Relaxed structures from a DFT study of a Si vacancy near the interface of SiO2 on 4H-SiC(1-100)

They can include metastable forms and reference structures, such as a clean host or a free molecule. Learned potentials proposed many of the starting structures, and made any amorphous part.

A periodic cell (C160H8O138Si223, charge +1, net moment 1 μB), relaxed in HSE06:
529
Lattice="12.3112 10.0772 0 -12.3112 10.0772 0 -0.1149 0.7693 25.09" pbc="T T T"
Si -4.692 5.161 0.198
Si 4.521 5.272 0.183
C -4.552 7.066 0.21
C 7.76 7.071 0.217
C -7.709 7.188 0.172
C 1.481 7.177 0.247
C 4.603 7.187 0.165
H -9.286 10.02 0.197
H 3.029 10.024 0.183
Si -4.692 15.242 0.197
Si 4.524 15.353 0.191
Si 1.471 5.286 0.325
Si 1.476 15.367 0.338
C 1.482 17.256 0.269
Si -1.572 5.137 0.37
C -1.577 7.03 0.379
Si -1.567 15.223 0.376
C -1.577 17.115 0.393
Si 3.02 2.777 1.13
Si -9.258 7.755 1.15
Si -6.149 7.765 1.067
Si 3.047 7.755 1.129
Si 6.159 7.765 1.063
Si 3.022 12.861 1.136
C -3.165 14.618 1.149
C 6.072 14.648 1.07
C -6.241 14.651 1.064
Si -0.024 2.641 1.181
C -3.167 4.534 1.15
C -0.018 4.528 1.189
C 3.028 4.671 1.193
Si -3.104 7.751 1.212
Si -0.04 7.754 1.19
Si 9.206 7.754 1.225
C -9.277 9.623 1.222
C -6.148 9.649 1.179
C -3.126 9.649 1.197
C -0.087 9.634 1.204
C 3.033 9.625 1.206
C 6.159 9.649 1.195
C 9.172 9.649 1.24
Si -0.023 12.725 1.172
Si -6.22 12.764 1.153
Si -3.132 12.772 1.243
Si 6.092 12.767 1.163
C -0.016 14.612 1.197
C 3.034 14.751 1.206
Si -0.039 17.834 1.213
C -0.096 19.711 1.244
Si -3.133 2.692 1.257
C 1.524 2.081 2.045
Si -7.724 10.272 2.037
Si 1.485 10.268 2.041
Si 4.579 10.278 2.023
C -7.766 12.173 2.014
C 1.524 12.161 2.039
C 4.546 12.171 2.025
C -1.576 2.077 2.1
Si -10.82 10.266 2.067
Si -4.652 10.263 2.105
Si -1.596 10.261 2.106
Si 7.641 10.268 2.136
Si 10.703 10.263 2.149
C -4.683 12.162 2.083
C -1.573 12.158 2.086
C 7.624 12.157 2.101
Si -6.2 5.209 2.888
Si -3.136 5.203 2.93
Si 6.105 5.212 2.878
C -6.164 7.107 2.867
C -0.036 7.094 2.949
C 3.038 7.129 2.917
C 6.141 7.113 2.865
Si -3.134 15.29 2.929
C 3.052 17.208 2.939
Si -0.035 5.194 2.956
Si 3.035 5.242 2.95
C -3.11 7.099 2.961
Si -0.033 15.28 2.966
Si 3.047 15.321 2.967
C -3.112 17.187 2.975
C -0.037 17.181 2.973
Si 1.511 2.701 3.824
C -4.673 4.579 3.82
C -1.588 4.586 3.829
C 1.506 4.591 3.847
C 4.58 4.597 3.806
Si -7.706 7.74 3.798
Si -4.651 7.727 3.823
Si -1.572 7.725 3.843
Si 1.498 7.74 3.82
Si 4.583 7.736 3.764
Si 7.654 7.731 3.819
C -10.821 9.632 3.843
C -7.72 9.632 3.819
C 1.479 9.628 3.816
C 4.559 9.621 3.807
Si -7.745 12.779 3.801
Si -4.663 12.784 3.838
Si -1.575 12.785 3.843
Si 1.504 12.783 3.817
Si 4.563 12.773 3.813
C -4.673 14.68 3.814
C -1.589 14.677 3.833
C 4.592 14.66 3.823
Si 1.511 17.821 3.842
Si -1.57 2.702 3.853
C -4.647 9.617 3.858
C -1.585 9.616 3.86
C 7.633 9.614 3.924
C 10.697 9.629 3.921
Si 7.654 12.771 3.853
C 1.51 14.67 3.854
Si -1.576 17.819 3.865
Si -0.039 0.186 4.747
C -0.03 2.081 4.723
Si 6.056 10.237 4.706
Si -9.267 10.255 4.709
Si -6.19 10.259 4.715
Si -3.114 10.257 4.738
Si -0.045 10.261 4.72
Si 3.012 10.255 4.681
C 3.034 12.146 4.699
C 6.108 12.113 4.721
C -9.269 12.153 4.705
C -6.203 12.156 4.694
C -3.115 12.158 4.721
C -0.035 12.159 4.712
C 9.198 12.163 4.739
Si 9.161 10.283 4.821
Si -4.644 5.207 5.6
Si -1.575 5.215 5.605
Si 1.5 5.221 5.615
Si 4.579 5.209 5.577
C -7.703 7.099 5.586
C -4.643 7.102 5.599
C -1.571 7.107 5.615
C 1.498 7.115 5.602
C 4.569 7.123 5.555
C 7.651 7.161 5.606
Si -4.657 15.308 5.593
Si -1.583 15.324 5.609
Si 1.509 15.301 5.625
Si 4.609 15.272 5.601
C -1.591 17.23 5.64
C 1.511 17.194 5.622
Si 6.085 7.681 6.441
C 3.022 9.615 6.45
Si -0.02 2.71 6.492
C -3.105 4.574 6.498
C -0.039 4.597 6.503
C 3.05 4.596 6.493
Si -6.173 7.737 6.479
Si -3.106 7.739 6.494
Si -0.04 7.739 6.502
Si 3.029 7.729 6.474
Si 9.183 7.808 6.535
C -9.26 9.624 6.485
C -6.178 9.627 6.484
C -3.1 9.63 6.505
C -0.038 9.629 6.491
Si 6.18 12.692 6.493
Si -9.265 12.778 6.472
Si -6.187 12.778 6.457
Si -3.104 12.789 6.49
Si -0.039 12.791 6.479
Si 3.044 12.772 6.461
Si 9.236 12.759 6.517
C 6.152 14.605 6.486
C -6.196 14.676 6.459
C -3.113 14.686 6.483
C -0.047 14.683 6.5
C 3.062 14.658 6.501
Si -0.031 17.826 6.517
Si 3.065 17.81 6.49
C -0.03 19.71 6.514
C 9.107 9.736 6.652
Si 4.546 10.238 7.294
C 4.607 12.113 7.308
C -7.719 12.156 7.324
C -4.647 12.162 7.348
C 1.499 12.156 7.348
C -1.529 2.097 7.413
C 1.509 2.08 7.361
Si -10.796 10.262 7.384
Si -7.718 10.257 7.356
Si -4.639 10.264 7.37
Si -1.564 10.27 7.393
Si 1.491 10.265 7.367
Si 10.77 10.287 7.429
C 7.758 11.951 7.405
C -1.562 12.172 7.391
C 8.061 10.415 7.587
C -6.157 7.105 8.244
C 6.15 7.164 8.213
Si -6.184 15.311 8.22
Si 6.139 15.286 8.236
Si -3.089 5.227 8.267
Si -0.042 5.231 8.283
Si 3.055 5.224 8.277
C -3.093 7.12 8.268
C -0.033 7.123 8.284
C 3.064 7.121 8.257
Si -3.096 15.318 8.26
Si -0.045 15.309 8.283
Si 3.061 15.297 8.283
C -3.086 17.209 8.269
C -0.028 17.2 8.295
C 3.07 17.19 8.274
C 4.64 9.613 9.046
C 7.759 9.742 8.957
Si 1.5 2.701 9.128
C -4.637 4.578 9.087
C 1.498 4.593 9.146
Si -7.678 7.729 9.141
Si -4.628 7.748 9.148
Si 1.515 7.746 9.146
Si 4.622 7.735 9.123
Si 7.704 7.818 9.093
C -7.703 9.615 9.119
C -4.623 9.636 9.139
C 1.512 9.632 9.136
Si -7.708 12.788 9.072
Si -4.644 12.795 9.113
Si 1.492 12.779 9.117
Si 4.608 12.777 9.067
Si 7.702 12.766 9.128
C -4.653 14.69 9.079
C 1.495 14.667 9.145
Si -1.535 2.728 9.196
C -1.57 4.615 9.216
C 4.617 4.609 9.152
Si -1.575 7.753 9.182
C -10.793 9.633 9.16
C -1.547 9.643 9.169
C 10.789 9.645 9.188
Si -1.555 12.798 9.179
C -1.58 14.691 9.207
C 4.618 14.663 9.155
Si -1.562 17.835 9.19
Si 1.525 17.823 9.158
Si 6.186 10.296 9.89
C -9.244 12.13 9.906
C 3.066 12.125 9.887
C -6.193 12.155 9.945
C 6.126 12.162 9.934
Si -9.234 10.23 10.009
Si 3.078 10.236 9.963
Si -6.172 10.269 9.986
Si -3.087 10.282 10.039
Si 9.258 10.301 10.034
C -3.111 12.168 10.008
C 9.23 12.172 10.035
C 0.005 2.104 10.113
Si -0.014 10.276 10.076
C -0.006 12.18 10.095
Si 0.002 20.354 10.096
Si -4.649 5.232 10.836
Si -4.654 15.341 10.817
Si 1.491 5.241 10.913
C -7.634 7.114 10.923
C -4.619 7.134 10.927
C 1.528 7.133 10.92
C 4.679 7.125 10.898
C 7.693 7.182 10.879
Si 1.489 15.316 10.913
C 1.529 17.206 10.931
Si 4.658 5.231 10.965
Si -1.582 5.267 11.022
C -1.591 7.16 10.987
Si -1.586 15.343 11.015
Si 4.659 15.297 10.97
C -1.588 17.236 10.989
Si -9.261 12.785 11.602
Si 3.049 12.78 11.589
C 3.047 4.598 11.727
Si 3.125 7.702 11.748
C 3.103 9.575 11.74
C -6.159 9.686 11.749
C 6.18 9.698 11.661
Si -6.231 12.768 11.695
Si 6.083 12.761 11.69
C 3.044 14.665 11.725
C -3.179 4.575 11.784
Si -6.123 7.81 11.823
Si -0.021 7.769 11.801
Si 6.192 7.83 11.781
C -9.22 9.573 11.79
C -3.078 9.706 11.825
C 9.241 9.711 11.815
Si -3.095 12.778 11.778
Si 9.232 12.776 11.8
C -6.091 14.647 11.827
C 6.218 14.63 11.837
C -3.189 14.662 11.765
Si -0.017 17.844 11.81
Si 3.124 17.776 11.771
Si -3.127 17.918 11.849
Si 0.004 2.76 11.927
C -0.033 4.657 11.925
Si -3.128 7.829 11.865
C -0.002 9.633 11.869
Si -0.002 12.834 11.912
C -0.038 14.73 11.92
C 0 19.709 11.888
C 1.632 2.06 12.649
Si -7.702 10.291 12.642
Si 4.629 10.289 12.576
Si 7.665 10.347 12.625
C 1.631 12.129 12.631
C -7.781 12.183 12.576
C -4.698 12.214 12.618
C 4.531 12.173 12.559
C 7.617 12.211 12.614
C -1.557 2.096 12.719
Si -10.723 10.229 12.691
Si 1.596 10.225 12.659
Si -4.65 10.345 12.657
C -1.567 12.176 12.696
Si -1.537 10.303 12.779
Si 10.779 10.301 12.789
O -3.614 4.953 13.132
O -3.614 15.038 13.117
O 3.302 6.936 13.199
O 3.295 16.997 13.217
O -0.067 7.11 13.299
O -0.067 17.179 13.306
Si 3.002 5.348 13.431
O -5.913 7.516 13.45
O 6.386 7.531 13.407
Si 2.997 15.408 13.433
O -3.331 7.579 13.493
Si -5.154 14.54 13.493
Si 7.158 14.528 13.505
O -3.349 17.658 13.472
Si 0.093 5.518 13.612
Si 0.088 15.585 13.613
H -1.617 2.48 13.746
H -1.633 12.564 13.721
O 2.139 2.539 13.925
O 2.14 12.598 13.91
O -4.992 12.93 13.851
O 7.316 12.915 13.852
H -7.66 9.845 14.048
H 4.705 9.806 13.968
O 7.596 9.744 14.136
Si -8.533 12.87 14.113
Si 3.779 12.851 14.102
O 1.579 5.268 14.174
O -10.563 9.724 14.219
O -4.689 9.741 14.17
O 1.783 9.699 14.179
O 1.573 15.32 14.173
O 4.01 4.417 14.304
Si -4.643 8.114 14.323
Si 7.65 8.12 14.299
O 4.012 14.475 14.298
O -1.475 9.845 14.351
O 10.822 9.83 14.356
O -5.683 5.125 14.835
O -0.904 5.098 14.807
O -5.7 15.218 14.814
O -0.908 15.174 14.812
O -8.097 12.176 15.475
O 4.215 12.162 15.467
Si 1.792 9.005 15.638
O 2.815 7.741 15.735
O 2.801 17.824 15.744
Si 1.774 19.086 15.665
O -4.641 7.843 15.914
O 7.653 7.855 15.891
O 0.26 8.548 15.928
Si -1.107 9.428 15.879
Si -1.12 19.498 15.887
O 0.246 18.618 15.952
Si -0.954 4.688 16.372
Si -0.943 14.769 16.38
Si -6.185 15.242 16.353
Si 6.118 15.245 16.365
O -1.275 3.105 16.452
O -7.229 6.411 16.458
O 5.102 6.416 16.466
O -1.269 13.187 16.46
O -2.337 8.694 16.595
O -2.352 18.76 16.595
O -10.009 10.104 16.747
O 2.315 10.107 16.715
Si -8.316 7.531 16.832
Si 4.005 7.527 16.83
O -0.776 10.71 16.782
O 11.514 10.706 16.787
Si -8.091 12.921 16.913
Si 4.223 12.914 16.904
O -6.807 13.874 16.947
O 5.507 13.865 16.942
O 2.973 3.851 17.105
O 0.473 4.929 17.134
O -2.16 5.454 17.104
O -7.673 9.025 17.086
O 4.645 9.023 17.083
O 2.979 13.923 17.101
O 0.488 15.007 17.133
O -2.135 15.542 17.128
O -4.862 5.278 17.218
Si -3.788 8.367 17.23
Si 8.502 8.364 17.217
O -4.828 15.323 17.169
Si -0.606 2.04 17.468
Si -0.597 12.119 17.471
O 0.943 2.425 17.712
Si -8.7 10.153 17.712
Si 3.612 10.151 17.698
O 0.951 12.504 17.722
Si 1.548 3.923 17.84
Si 1.558 14 17.844
O -8.101 11.647 17.915
O 4.213 11.642 17.909
Si -3.504 5.54 17.999
O -4.521 9.645 17.963
O 7.784 9.646 17.957
Si -3.5 15.611 17.991
O 3.268 7.112 18.215
O 3.261 17.195 18.22
O -3.627 7.149 18.321
O -3.661 17.219 18.305
O -1.269 2.141 18.928
O -1.267 12.213 18.928
O -3.447 4.377 19.144
O -3.456 14.455 19.143
O -9.101 9.61 19.185
O 3.196 9.606 19.166
O 1.816 4.329 19.377
O 1.826 14.409 19.381
Si 3.333 8.032 19.548
Si -4.303 10.213 19.502
Si 8.009 10.211 19.497
Si -8.975 8.032 19.557
O -2.735 9.8 19.646
O 9.575 9.792 19.646
O -4.434 11.873 19.784
O 7.88 11.872 19.778
O -7.505 7.776 20.162
O 4.802 7.786 20.162
Si -3.768 13.34 20.309
Si 8.544 13.339 20.308
O -0.622 8.182 20.364
O -0.62 18.258 20.375
Si -1.04 2.178 20.53
O 2.074 7.644 20.454
O -5.314 9.324 20.467
O 6.998 9.325 20.462
Si -1.037 12.254 20.529
O 2.077 17.726 20.466
Si -1.649 9.391 20.763
Si -1.649 19.467 20.766
Si 1.204 4.348 20.87
Si 1.209 14.426 20.873
O 0.186 3.103 21.014
O 0.404 5.755 21.048
O 0.19 13.18 21.011
O -2.417 2.813 21.083
Si 0.612 7.362 21.065
Si -6.214 8.081 21.076
Si 6.099 8.084 21.071
O -0.795 10.741 21.063
O 11.514 10.742 21.063
O -2.413 12.894 21.079
O 0.409 15.832 21.054
Si 0.615 17.441 21.077
O -5.389 6.692 21.264
O 6.922 6.694 21.259
O -4.536 14.273 21.436
O 7.771 14.269 21.432
O 2.425 4.149 21.953
O -2.636 8.977 21.966
O 9.678 8.983 21.975
O 2.425 14.227 21.962
Si -4.524 5.651 22.17
Si -4.522 15.734 22.17
O -3.085 6.427 22.367
O -3.084 16.511 22.37
O -6.836 8.365 22.536
O 5.485 8.372 22.534
O 0.628 7.897 22.579
O 0.628 17.971 22.593
Si -2.945 7.889 23.083
O 2.929 8.979 23.143
Si -2.939 17.971 23.091
O -9.389 8.98 23.156
Si 2.731 4.504 23.5
Si 2.734 14.586 23.507
Si -7.847 8.935 23.631
Si 4.468 8.935 23.626
O -5.004 5.465 23.725
Si 1.397 8.793 23.655
O -11.571 10.292 23.733
O 0.753 10.301 23.704
O -5.006 15.551 23.724
Si 1.393 18.865 23.674
O 4.08 5.415 23.768
O -7.357 10.498 23.768
O 4.956 10.497 23.78
O 4.083 15.495 23.775
O 1.446 5.413 23.921
O -4.314 8.236 23.931
O 8.003 8.242 23.94
O -1.831 10.947 23.914
O -4.674 10.975 23.884
O 7.637 10.965 23.907
O 1.452 15.495 23.934
O 10.47 10.927 23.952
H -1.639 5.488 24.05
O -1.671 8.107 24.067
H -1.63 15.577 24.055
O -1.668 18.187 24.079
Si -0.351 1.025 24.611
O 2.847 3.26 24.577
Si -0.342 11.113 24.578
Si -6.147 11.193 24.576
Si 6.164 11.192 24.589
Si -3.252 11.283 24.622
O 2.856 13.341 24.584
Si 9.051 11.277 24.654
O -0.112 2.642 24.798
O -0.103 12.729 24.787
O -6.357 12.8 24.768
O 5.957 12.798 24.78
O -3.24 12.902 24.836
O 9.064 12.896 24.852
